monoclinic BiMnSe2I (C2/m) by r²SCAN+rVV10 => mean atomic volume 27 Å³/atom
rhombohedral BaSrBiSbO6 (R3) by r2SCAN => NLO coefficient d_powder 2.24 pm/V, largest nonlinear optical coefficient d with fundamental and second harmonic polarised in the same direction 2.98 pm/V, Miller's ratio 0.042 pm/V
cubic MgTiRhGa (F-43m) by r2SCAN => largest longitudinal component of the piezoelectric stress tensor in any direction 0.74 C/m², maximum longitudinal piezoelectric strain coefficient 3.7 pC/N, highest shear-mode piezoelectric charge coefficient 6.3 pC/N, magnitude of the hydrostatic piezoelectric coefficient dh 0.0 pC/N, longitudinal piezoelectric g constant maximised over direction 10.7 mV m/N, largest electromechanical coupling k_t² 0.6 %
rhombohedral AuGaO2 (R-3m) by HSE06 => ion-clamped dielectric constant 6.68, refractive index n 2.58, optical birefringence 0.442, reflectance in the transparent region below the gap 0.195, αel 7.52 Å³ per formula unit